Relaxed structures from a DFT study of Cu on In's site at the P core of the 90° Shockley partial in InP (F-43m)

They can include metastable forms and reference structures, such as a clean host or a free molecule. Learned potentials proposed many of the starting structures, and made any amorphous part.

The defect in the dipole's cell (CuIn287P288, net moment 2 μB), relaxed in r2SCAN:
576
Lattice="20.4103 -20.5032 0.021 22.9027 20.5032 -0.0398 0 0 16.707" pbc="T T T"
P 11.418 -10.688 0.018
P 21.14 -7.265 0.004
P 28.316 -7.251 0.003
In 8.95 -6.404 0.012
In 23.551 -6.397 0.002
In 30.718 -6.394 0.022
P 8.857 -3.838 0.01
P 23.699 -3.839 -0.001
P 30.813 -3.841 0.005
In 18.929 -2.99 0.001
P 19.326 -0.45 0.003
P 3.569 -0.447 0.021
In 8.172 0.438 0.037
P 22.066 2.984 -0.006
P 15.008 3.106 -0.009
In 31.934 3.713 0.028
In 17.39 3.909 0.001
In 24.495 3.855 -0.012
P 31.888 6.322 0.03
P 17.442 6.448 0.008
P 24.599 6.412 -0.005
In 27.028 7.247 -0.004
In 34.303 7.22 -0.022
In 19.838 7.287 -0.002
P 12.651 9.809 -0.011
P 19.84 9.836 0.003
P 27.053 9.814 -0.008
In 15.046 10.652 0.035
In 22.238 10.693 -0.01
In 29.476 10.658 0.004
P 22.181 13.25 -0.018
P 29.439 13.229 -0.019
In 17.381 14.056 -0.011
In 24.584 14.096 -0.026
P 15.001 13.189 0.088
In 14.554 0.598 0.203
In 33.211 -2.959 0.252
P 33.95 -0.493 0.698
In 12.048 0.633 1.431
P 35.976 -0.614 1.702
P 12.746 -3.722 1.944
In 12.67 -6.317 2.035
P 30.052 -0.491 2.005
In 25.395 0.44 1.988
In 40.828 0.438 2.009
P 11.437 3.063 2.006
In 6.751 3.903 2.029
In 13.802 3.971 2.046
In 9.065 7.308 2.035
P 20.832 16.647 2.047
In 23.216 17.509 2.04
P 22.85 20.058 2.022
P 17.625 -17.512 2.076
In 20.026 -16.655 2.084
P 19.913 -14.099 2.087
P 27.09 -14.06 2.073
In 15.018 -13.284 2.091
In 22.312 -13.241 2.086
P 15.035 -10.696 2.09
P 22.288 -10.685 2.086
P 29.452 -10.663 2.081
In 31.864 -9.873 2.09
In 10.215 -9.796 2.11
In 17.459 -9.834 2.093
In 24.685 -9.817 2.087
P 17.517 -7.263 2.099
P 24.726 -7.265 2.087
P 31.848 -7.344 2.093
P 10.233 -7.2 2.098
In 19.945 -6.409 2.094
In 27.127 -6.41 2.084
P 27.235 -3.858 2.075
P 5.217 -3.836 2.097
P 20.098 -3.847 2.1
In 36.496 -3.108 2.085
In 7.638 -2.965 2.13
In 22.529 -2.97 2.083
In 29.638 -3.024 2.08
In 15.28 -2.947 2.066
P 15.856 -0.446 2.148
P 22.938 -0.43 2.062
In 4.755 0.432 2.11
In 18.25 0.427 2.127
P 4.399 2.977 2.067
P 18.5 2.98 2.091
P 25.712 2.987 2.064
In 35.528 3.687 2.059
In 28.184 3.804 2.059
In 20.903 3.852 2.088
P 35.506 6.3 2.061
P 21.003 6.408 2.088
P 28.246 6.378 2.08
P 13.847 6.494 2.085
In 30.69 7.202 2.117
In 16.257 7.283 2.097
In 23.409 7.272 2.085
P 16.247 9.821 2.118
P 23.434 9.833 2.081
P 30.707 9.797 2.091
In 18.638 10.678 2.092
In 25.847 10.682 2.079
P 18.579 13.226 2.086
P 25.807 13.247 2.067
In 20.965 14.093 2.071
In 28.222 14.099 2.071
In 34.223 -6.49 2.214
P 7.22 -0.413 2.219
P 33.032 2.863 2.234
P 34.144 -3.963 2.381
In 32.423 0.346 2.559
P 12.188 -0.404 3.852
In 37.047 0.41 3.937
P 39.559 -0.434 4.042
In 28.845 0.425 4.036
In 11.604 -2.912 4.094
P 26.446 -0.437 4.135
In 1.124 0.43 4.138
P 14.911 2.983 4.125
P 36.845 2.961 4.138
P 7.917 3.125 4.145
In 39.277 3.823 4.119
In 10.305 3.976 4.099
P 10.265 6.502 4.123
P 24.435 16.642 4.133
In 19.625 17.532 4.122
P 21.231 -17.522 4.173
In 23.618 -16.652 4.174
P 16.274 -14.114 4.174
P 23.507 -14.103 4.176
In 18.689 -13.256 4.174
In 25.895 -13.239 4.172
P 11.421 -10.699 4.192
P 18.677 -10.693 4.176
P 25.857 -10.694 4.175
In 28.251 -9.852 4.171
In 13.831 -9.788 4.17
In 21.089 -9.834 4.176
P 21.142 -7.275 4.177
P 28.252 -7.319 4.176
P 13.862 -7.195 4.152
In 30.666 -6.571 4.187
In 16.313 -6.379 4.185
In 23.549 -6.403 4.174
In 9.024 -6.289 4.188
P 30.641 -4.056 4.165
P 37.691 -3.893 4.188
P 16.431 -3.811 4.195
P 23.691 -3.848 4.17
P 9.052 -3.672 4.186
In 3.933 -3.009 4.175
In 18.903 -2.974 4.184
In 26.103 -2.982 4.161
P 3.542 -0.461 4.157
P 19.345 -0.438 4.242
In 14.647 0.425 4.206
In 21.788 0.433 4.181
P 29.359 2.945 4.185
P 22.086 2.984 4.17
In 17.316 3.839 4.17
In 24.514 3.847 4.156
P 31.881 6.329 4.239
P 17.406 6.394 4.185
P 24.616 6.412 4.166
In 34.31 7.208 4.155
In 12.665 7.316 4.172
In 19.807 7.254 4.175
In 27.043 7.261 4.164
P 12.644 9.845 4.177
P 19.825 9.808 4.176
P 27.078 9.835 4.163
In 15.054 10.642 4.21
In 22.223 10.676 4.169
In 29.503 10.7 4.17
P 22.17 13.233 4.158
P 29.503 13.29 4.153
In 17.388 14.062 4.181
In 24.571 14.084 4.152
In 8.262 0.617 4.317
In 31.868 3.737 4.317
P 15.019 13.174 4.257
In 32.932 -3.105 4.479
P 32.255 -0.626 5.109
In 10.96 0.631 5.795
P 30.181 -0.628 5.954
P 36.13 -0.496 6.124
In 40.804 0.429 6.132
In 29.594 -3.119 6.245
P 4.394 2.986 6.243
P 11.431 3.088 6.193
In 13.85 3.885 6.235
P 13.836 6.431 6.246
In 9.068 7.303 6.223
P 25.802 13.235 6.238
In 20.966 14.096 6.243
In 28.216 14.083 6.236
P 20.827 16.653 6.216
In 23.213 17.516 6.218
P 22.85 20.068 6.18
P 17.601 -17.519 6.255
In 20.012 -16.665 6.26
P 19.902 -14.107 6.267
P 27.09 -14.06 6.27
In 15.065 -13.239 6.265
In 22.305 -13.25 6.267
P 15.051 -10.665 6.256
P 22.279 -10.693 6.268
P 29.453 -10.664 6.262
In 31.858 -9.853 6.291
In 10.218 -9.799 6.279
In 17.476 -9.825 6.263
In 24.677 -9.827 6.263
P 17.53 -7.261 6.259
P 24.711 -7.276 6.266
P 31.846 -7.322 6.301
P 10.231 -7.203 6.275
In 19.955 -6.409 6.264
In 27.113 -6.439 6.268
In 12.667 -6.323 6.261
P 5.206 -3.856 6.254
P 20.106 -3.852 6.262
P 27.194 -3.891 6.265
P 12.735 -3.726 6.261
In 7.623 -2.978 6.253
In 22.535 -2.979 6.262
In 36.5 -3.04 6.269
In 15.246 -2.925 6.301
P 7.057 -0.456 6.292
P 22.942 -0.439 6.272
In 4.652 0.437 6.251
In 18.1 0.433 6.308
In 25.363 0.453 6.255
P 18.48 2.975 6.26
P 25.69 2.998 6.259
In 20.895 3.84 6.253
In 28.141 3.839 6.25
In 35.637 3.82 6.274
In 6.755 3.903 6.264
P 20.999 6.4 6.26
P 28.234 6.403 6.264
P 35.555 6.388 6.251
In 30.673 7.236 6.306
In 16.238 7.265 6.274
In 23.409 7.262 6.252
P 16.239 9.809 6.298
P 23.433 9.823 6.254
P 30.701 9.819 6.268
In 18.635 10.659 6.264
In 25.847 10.67 6.25
P 18.587 13.206 6.261
In 34.24 -6.507 6.369
P 15.619 -0.379 6.411
P 33.218 2.924 6.435
P 34.183 -3.973 6.488
In 33.838 0.441 6.827
P 10.533 -0.473 8.064
In 29.161 0.423 8.215
In 37.351 0.395 8.173
P 21.226 -17.524 8.349
In 25.895 -13.2 8.349
In 28.279 -9.804 8.35
P 13.89 -7.235 8.33
P 37.686 -3.923 8.35
P 16.478 -3.846 8.348
In 3.96 -2.997 8.348
In 11.279 -2.955 8.262
P 39.75 -0.455 8.273
P 26.65 -0.432 8.27
In 1.117 0.425 8.33
In 21.749 0.437 8.339
P 36.877 2.93 8.349
P 7.941 2.996 8.324
P 22.066 2.985 8.348
P 29.399 2.968 8.318
P 15.008 3.106 8.344
In 39.284 3.84 8.323
In 10.286 3.945 8.296
In 24.494 3.856 8.346
P 24.598 6.413 8.349
P 10.257 6.474 8.306
In 12.665 7.278 8.333
P 12.65 9.81 8.343
P 27.052 9.815 8.346
In 22.237 10.693 8.342
P 29.439 13.228 8.334
P 22.18 13.25 8.334
In 17.389 14.039 8.348
In 24.583 14.096 8.327
P 24.454 16.657 8.306
In 19.631 17.493 8.317
In 23.614 -16.656 8.353
P 16.278 -14.099 8.36
P 23.515 -14.1 8.353
In 18.693 -13.246 8.358
P 11.418 -10.688 8.374
P 18.675 -10.682 8.357
P 25.878 -10.655 8.352
In 13.839 -9.816 8.353
In 21.087 -9.825 8.356
P 21.139 -7.265 8.358
P 28.307 -7.257 8.358
In 8.95 -6.405 8.366
In 16.333 -6.406 8.352
In 23.551 -6.398 8.357
In 30.709 -6.412 8.382
P 30.785 -3.855 8.371
P 8.857 -3.838 8.363
P 23.699 -3.839 8.354
In 18.93 -2.99 8.355
In 26.111 -2.956 8.35
P 19.326 -0.45 8.357
P 3.568 -0.447 8.373
In 8.171 0.438 8.39
In 17.389 3.91 8.353
P 31.886 6.338 8.394
P 17.442 6.449 8.36
In 27.026 7.249 8.356
In 34.31 7.222 8.351
In 19.838 7.288 8.351
P 19.84 9.836 8.357
In 15.046 10.651 8.389
In 29.475 10.657 8.36
P 15.002 13.191 8.447
In 31.888 3.749 8.491
In 14.554 0.598 8.557
In 33.193 -3.068 8.656
P 33.924 -0.601 9.275
In 12.047 0.633 9.784
P 36.003 -0.621 10.102
P 12.746 -3.723 10.297
P 17.624 -17.512 10.442
In 20.027 -16.655 10.441
P 19.913 -14.099 10.443
P 27.09 -14.061 10.427
In 22.312 -13.241 10.44
P 15.035 -10.697 10.446
P 22.288 -10.685 10.441
P 29.452 -10.664 10.435
In 31.864 -9.875 10.446
In 17.459 -9.835 10.448
In 24.685 -9.817 10.443
P 24.725 -7.266 10.442
In 19.945 -6.41 10.448
In 27.126 -6.411 10.443
In 12.669 -6.317 10.39
P 27.235 -3.859 10.434
P 5.216 -3.836 10.449
In 22.528 -2.971 10.438
In 15.28 -2.947 10.419
P 30.087 -0.498 10.381
P 22.937 -0.43 10.416
In 25.394 0.441 10.352
In 40.842 0.441 10.392
P 4.398 2.976 10.42
P 18.499 2.981 10.444
P 25.713 2.988 10.42
P 11.437 3.063 10.36
In 28.185 3.805 10.443
In 6.751 3.902 10.382
In 20.902 3.853 10.442
In 13.802 3.971 10.399
P 35.508 6.296 10.427
P 21.002 6.409 10.442
P 28.245 6.379 10.437
P 13.847 6.494 10.438
In 9.065 7.307 10.39
In 16.257 7.282 10.45
In 23.408 7.273 10.44
P 23.433 9.834 10.434
P 30.706 9.798 10.448
In 18.639 10.676 10.448
In 25.846 10.683 10.433
P 18.581 13.223 10.449
P 25.806 13.248 10.42
In 20.967 14.089 10.426
In 28.222 14.1 10.424
P 20.838 16.643 10.407
In 23.22 17.507 10.395
P 22.859 20.057 10.38
In 15.019 -13.286 10.453
In 10.215 -9.796 10.468
P 17.517 -7.263 10.453
P 31.848 -7.346 10.451
P 10.233 -7.2 10.451
P 20.097 -3.847 10.454
In 36.502 -3.132 10.458
In 7.637 -2.965 10.483
In 29.638 -3.025 10.467
P 15.856 -0.446 10.501
In 4.754 0.432 10.463
In 18.249 0.428 10.48
In 35.533 3.682 10.452
In 30.689 7.204 10.496
P 16.247 9.82 10.471
In 34.226 -6.502 10.585
P 7.22 -0.413 10.571
P 33.037 2.861 10.627
P 34.152 -3.977 10.79
In 32.402 0.37 11.145
P 12.188 -0.404 12.205
In 11.604 -2.912 12.447
P 39.561 -0.44 12.406
In 28.856 0.421 12.411
In 37.033 0.386 12.429
P 21.232 -17.522 12.528
In 23.619 -16.652 12.528
P 16.272 -14.117 12.533
P 23.508 -14.102 12.53
In 18.685 -13.258 12.531
In 25.896 -13.238 12.526
P 11.421 -10.701 12.546
P 18.676 -10.694 12.531
P 25.86 -10.692 12.529
In 13.829 -9.79 12.527
In 21.087 -9.835 12.53
In 28.254 -9.847 12.526
P 21.141 -7.275 12.531
P 28.259 -7.314 12.532
P 13.861 -7.196 12.506
In 30.674 -6.555 12.547
In 16.312 -6.38 12.539
In 23.549 -6.403 12.529
In 9.023 -6.287 12.541
P 30.674 -4.045 12.529
P 16.43 -3.812 12.549
P 23.69 -3.848 12.525
P 9.052 -3.671 12.539
In 3.934 -3.01 12.529
In 18.902 -2.974 12.537
In 26.102 -2.981 12.521
P 3.546 -0.461 12.512
P 26.452 -0.438 12.489
In 1.129 0.43 12.497
In 21.786 0.434 12.535
P 29.386 2.941 12.542
P 36.841 2.947 12.519
P 14.911 2.983 12.478
P 22.084 2.984 12.523
P 7.917 3.124 12.499
In 17.316 3.839 12.523
In 24.512 3.847 12.512
In 39.261 3.818 12.485
In 10.304 3.975 12.452
P 17.406 6.394 12.538
P 24.616 6.412 12.519
P 10.264 6.501 12.477
In 34.305 7.203 12.527
In 12.665 7.314 12.526
In 19.807 7.254 12.529
In 27.043 7.261 12.523
P 12.645 9.843 12.532
P 19.825 9.808 12.532
P 27.077 9.836 12.516
In 22.223 10.675 12.524
In 29.502 10.703 12.526
P 22.171 13.232 12.515
P 29.502 13.292 12.506
In 17.387 14.07 12.544
In 24.571 14.083 12.507
P 24.437 16.641 12.489
In 19.627 17.531 12.483
P 37.694 -3.889 12.564
P 19.344 -0.438 12.595
In 14.647 0.424 12.559
P 31.883 6.312 12.599
In 15.056 10.637 12.567
P 15.025 13.165 12.621
In 8.262 0.617 12.67
In 31.931 3.71 12.786
In 32.933 -2.995 12.877
P 32.385 -0.535 13.656
In 10.96 0.63 14.148
P 30.214 -0.627 14.304
P 35.907 -0.47 14.495
In 40.804 0.422 14.497
P 11.43 3.087 14.546
P 22.853 20.067 14.536
P 17.603 -17.523 14.611
In 20.008 -16.666 14.614
P 19.903 -14.107 14.621
P 27.09 -14.06 14.624
In 15.043 -13.255 14.62
In 22.305 -13.249 14.62
P 15.047 -10.675 14.61
P 22.28 -10.692 14.621
P 29.453 -10.665 14.615
In 31.858 -9.853 14.645
In 10.217 -9.798 14.632
In 17.47 -9.829 14.617
In 24.678 -9.826 14.617
P 17.528 -7.264 14.613
P 24.714 -7.275 14.62
P 10.231 -7.201 14.628
In 19.953 -6.41 14.618
In 27.117 -6.436 14.622
In 12.667 -6.323 14.614
P 5.206 -3.856 14.609
P 20.104 -3.853 14.615
P 27.202 -3.889 14.618
P 12.735 -3.725 14.614
In 29.601 -3.103 14.597
In 7.624 -2.978 14.607
In 22.533 -2.979 14.616
In 36.484 -2.952 14.617
P 7.058 -0.456 14.647
P 22.939 -0.44 14.624
In 4.654 0.437 14.606
In 25.362 0.451 14.608
P 4.395 2.986 14.597
P 18.479 2.975 14.613
P 25.692 2.997 14.61
In 20.894 3.839 14.606
In 28.15 3.829 14.599
In 35.53 3.753 14.636
In 6.755 3.903 14.617
In 13.85 3.884 14.589
P 13.836 6.429 14.6
P 20.999 6.399 14.614
P 28.238 6.398 14.616
P 35.545 6.351 14.605
In 9.067 7.303 14.576
In 16.238 7.263 14.629
In 23.409 7.261 14.606
P 23.433 9.823 14.609
P 30.701 9.82 14.62
In 18.635 10.661 14.62
In 25.847 10.67 14.604
P 18.587 13.206 14.619
P 25.802 13.235 14.593
In 20.965 14.097 14.599
In 28.216 14.083 14.59
P 20.83 16.652 14.575
In 23.213 17.516 14.574
P 31.849 -7.325 14.655
In 34.236 -6.491 14.721
In 15.245 -2.924 14.654
In 18.1 0.433 14.662
In 30.68 7.235 14.658
P 16.24 9.804 14.654
P 34.194 -3.974 14.834
P 15.619 -0.379 14.764
P 33.22 2.676 14.791
Cu 33.861 0.396 15.174
P 10.534 -0.472 16.418
In 37.281 0.388 16.441
In 29.174 0.419 16.511
In 11.279 -2.955 16.616
P 39.709 -0.451 16.614
P 26.651 -0.431 16.619
In 10.285 3.945 16.649
P 21.228 -17.524 16.701
In 23.615 -16.655 16.707
P 16.278 -14.099 16.71
P 23.517 -14.099 16.707
In 18.69 -13.245 16.71
In 25.896 -13.198 16.702
P 18.675 -10.681 16.71
P 25.882 -10.653 16.705
In 13.837 -9.816 16.703
In 21.087 -9.825 16.709
In 28.282 -9.798 16.702
P 13.89 -7.235 16.683
In 16.332 -6.406 16.705
P 37.674 -3.91 16.686
P 16.477 -3.846 16.702
In 3.96 -2.997 16.703
In 26.111 -2.951 16.696
In 1.118 0.424 16.685
In 21.749 0.436 16.691
P 36.873 2.931 16.683
P 7.941 2.995 16.678
P 29.411 2.965 16.663
In 39.266 3.839 16.668
P 10.257 6.474 16.66
In 12.665 7.278 16.687
P 24.455 16.656 16.661
In 19.616 17.504 16.666
